one extra Ir atom in phosphosilicate glass whose P:Si atomic ratio is 1:8, net charge 0, mean of per-cell minimum-energy sites | r2SCAN meta-GGA (remark: not checked against measurements; the glass is a bond-switching model) | solution energy (against bulk Ir) 4.08 eV | solution energy (against a free Ir atom) -3.02 eV
H-free amorphous silicon oxycarbide (9% C) with one extra Ni atom, charge q = +1, E_F − E_VBM = E_g/2, mean of the per-cell minimum-energy sites | r2SCAN+rVV10 on r2SCAN geometries (remark: not checked against measurements; the glass is a bond-switching model) | solution energy (against bulk Ni) 2.32 eV | solution energy (against a free Ni atom) -2.53 eV
OSG (SiCOH) with one methyl group per Si atom (modeled as Si22C22O33H66), one Cl2 molecule, lowest-energy site in one cell, centered 1.9 Å from the nearest atom of the pristine glass, shortest contact Cl–H 2.66 Å | PBE0-D3(BJ) on r2SCAN+rVV10 geometries (remark: not checked against measurements; the glass is a bond-switching model; for the intact gas, which may also react with the glass) | solution energy (from the free gas, negative if bound) -0.28 eV
additional germanium atom in the amorphous ZrO2 matrix, charge q = +2, E_F − E_VBM = E_g/2, mean of the per-cell minimum-energy sites | PBEsol on r2SCAN geometries (remark: not checked against measurements; a learned potential made the glass) | solution energy (against bulk Ge) -0.08 eV | solution energy (against a free Ge atom) -4.23 eV
Ni3Al (trinickel aluminide) (space group Pm-3m), V_Al–He complex, He coordinated by 12 Ni, vacancy formation energy included, He referenced to He gas and removed Al to elemental Al | r2SCAN meta-GGA (remark: not checked against measurements; run without spin, though r2SCAN would give the crystal moments) | solution energy (without zero-point energy) 5.45 eV | solution energy (with zero-point energy) 5.53 eV
additional ruthenium atom in the amorphous In2O3 matrix, net charge 0, mean of per-cell minimum-energy sites | PBEsol on r2SCAN geometries (remark: not checked against measurements; a learned potential made the glass; charge or spin leaves the guest in some cells) | solution energy (against bulk Ru) 0.13 eV
TaN (tantalum mononitride) (space group P-62m), Cd_N, chemical-potential range limited by precipitation of the pure elements or by vacancies forming spontaneously, without other compounds as competing phases | r2SCAN meta-GGA (remark: not checked against measurements; may not be converged with the cell's size) | solution energy (Ta-rich, Cd from bulk Cd) 9.30 eV | solution energy (N-rich, Cd from bulk Cd) 12.00 eV
W2N (space group I41/amd), Ni on N's site | r2SCAN meta-GGA (remark: not checked against measurements; the host's order may not be its lowest; the ideal crystal is unstable in this method) | solution energy (against bulk Ni and N2) 4.01 eV
Mo3Si (trimolybdenum silicide) (space group Pm-3n), V_Si–C complex, C–Mo coordination number 6, E_f(V_Si) included, reference states: diamond and elemental Si | PBEsol on rescaled r2SCAN geometries (remark: not checked against measurements) | solution energy (without zero-point energy) 4.71 eV
an extra Sr atom in amorphous sp²-bonded BN, charge +2, Fermi level at mid-gap, mean over cells' lowest sites | r2SCAN+rVV10 on r2SCAN geometries (remark: not checked against measurements; the glass is a bond-switching model; the glass settled further in some cells) | solution energy (against bulk Sr) -2.73 eV | solution energy (against a free Sr atom) -4.71 eV
Ti2AlC (space group P63/mmc), K on Al's site | RPBE on r2SCAN geometries (remark: not checked against measurements) | solution energy (against bulk K and bulk Al) 4.38 eV
NiAl (nickel monoaluminide) (space group Pm-3m), V_Ni–I complex, I with 8 Al and 6 Ni neighbors, incl. vacancy formation, μ_I from HI with H2 released, μ_Ni from pure Ni | RPBE on rescaled r2SCAN geometries (remark: not checked against measurements) | solution energy (without zero-point energy) 6.41 eV | solution energy (with zero-point energy from r2SCAN) 6.43 eV
TaSi2 (tantalum disilicide) (space group P6222), Sb_Si | r2SCAN meta-GGA (remark: not checked against measurements) | solution energy (against bulk Sb and bulk Si) 1.95 eV
PtAl2 (platinum dialuminide) (space group Fm-3m), V_Pt–P complex, P coordinated by 8 Al, vacancy formation energy included, P from PH3 releasing H2, removed Pt referenced to elemental Pt | r2SCAN+rVV10 on rescaled r2SCAN geometries (remark: not checked against measurements) | solution energy (without zero-point energy) 1.00 eV | solution energy (with zero-point energy from r2SCAN) 0.81 eV
ZrB2 (zirconium diboride) (space group P6/mmm), Au_Zr | optB86b-vdW on r2SCAN geometries (remark: not checked against measurements; may not be converged with the cell's size) | solution energy (against bulk Au and bulk Zr) 6.53 eV
TiSi (titanium monosilicide) (space group Pnma), Os_i | optB86b-vdW on r2SCAN geometries (remark: not checked against measurements) | solution energy (against bulk Os) 4.21 eV
AlRu (space group Pm-3m), bismuth atom occupying an aluminum lattice site | optB86b-vdW on r2SCAN geometries (remark: not checked against measurements) | solution energy (against bulk Bi and bulk Al) 2.87 eV
added cobalt atom in densified amorphous SiO2, charge q = +2, E_F − E_VBM = E_g/2, mean of the per-cell minimum-energy sites | r2SCAN meta-GGA (remark: not checked against measurements; the glass is a bond-switching model) | solution energy (against bulk Co) 3.42 eV | solution energy (against a free Co atom) -1.21 eV
NbAl3 (niobium trialuminide) (space group I4/mmm), Mn_Al, most stable of the symmetry-inequivalent sites, chemical-potential limits from the pure elements or the onset of spontaneous vacancies, other compounds neglected | r2SCAN meta-GGA (remark: not checked against measurements) | solution energy (Nb-rich, Mn from bulk Mn) 0.09 eV | solution energy (Al-rich, Mn from bulk Mn) 0.73 eV
additional iron atom in the amorphous HfO2 matrix, charge q = +3, E_F − E_VBM = E_g/2, mean of the per-cell minimum-energy sites | r2SCAN+rVV10 on r2SCAN geometries (remark: not checked against measurements; a learned potential made the glass; the glass settled further in some cells) | solution energy (against bulk Fe) 0.91 eV | solution energy (against a free Fe atom) -3.98 eV
TiC (space group Fm-3m), O trapped at a vacancy of C, O next to 6 Ti, including the vacancy's formation, O taken from H2O with release of H2, removed C referred to the pure element | r2SCAN+rVV10 on rescaled r2SCAN geometries (remark: not checked against measurements) | solution energy (without zero-point energy) -2.12 eV | solution energy (with zero-point energy from r2SCAN) -2.34 eV
HfN (space group Fm-3m), P trapped at a vacancy of N, P next to 6 Hf, including the vacancy's formation, P taken from P2 gas, removed N referred to the pure element | RPBE on rescaled r2SCAN geometries (remark: not checked against measurements) | solution energy (without zero-point energy) 2.30 eV | solution energy (with zero-point energy from r2SCAN) 2.37 eV
interstitial Ni atom in borosilicate glass with a B:Si ratio of 4:15, charge q = +2, E_F − E_VBM = E_g/2, mean of the per-cell minimum-energy sites | PBEsol on r2SCAN geometries (remark: not checked against measurements; the glass is a bond-switching model) | solution energy (against bulk Ni) 5.37 eV | solution energy (against a free Ni atom) -0.09 eV
vitreous MgSiO3, one Ar atom, lowest-energy site in one cell, centered 2.3 Å from the nearest atom of the pristine glass, shortest contact Ar–O 2.86 Å | r2SCAN on r2SCAN+rVV10 geometries (remark: not checked against measurements; a learned potential made the glass; bonds of the glass change) | solution energy (from the free gas, negative if bound) 0.46 eV
Ti2AlN (space group P63/mmc), Ta on Al's site | r2SCAN meta-GGA (remark: not checked against measurements) | solution energy (against bulk Ta and bulk Al) 1.20 eV
AuAl2 (purple gold) (space group Fm-3m), Zr_Au, chemical-potential range limited by precipitation of the pure elements or by vacancies forming spontaneously, without other compounds as competing phases | r2SCAN meta-GGA (remark: not checked against measurements) | solution energy (Au-rich, Zr from bulk Zr) 3.57 eV | solution energy (Al-rich, Zr from bulk Zr) 2.12 eV
Hf (hafnium) (space group P63/mmc), Li_i | RPBE on r2SCAN geometries (remark: not checked against measurements) | solution energy (against bulk Li) 2.83 eV
NbSi2 (niobium disilicide) (space group P6222), Li_i | RPBE on r2SCAN geometries (remark: not checked against measurements) | solution energy (against bulk Li) 2.39 eV
IrO2 (iridium dioxide) (space group P42/mnm), Ta_Ir, chemical-potential range limited by precipitation of the pure elements or by vacancies forming spontaneously, without other compounds as competing phases | r2SCAN meta-GGA (remark: not checked against measurements) | solution energy (Ir-rich, Ta from bulk Ta) -6.34 eV | solution energy (O-rich, Ta from bulk Ta) -9.19 eV
an extra Zr atom in amorphous Ta50Si20N30, relaxed from the largest voids, mean over sites | r2SCAN meta-GGA (remark: not checked against measurements; a learned potential made the glass) | solution energy (against bulk Zr) -0.57 eV
an extra P atom in amorphous W2C, relaxed from the largest voids, mean over sites | RPBE on r2SCAN geometries (remark: not checked against measurements; a learned potential made the glass; an estimate, as the glass settled further at some sites; the glass settled further at some sites) | solution energy (against bulk P) 0.20 eV
ScAl (space group Pm-3m), Os_Sc | PBEsol on r2SCAN geometries (remark: not checked against measurements) | solution energy (against bulk Os and bulk Sc) 1.25 eV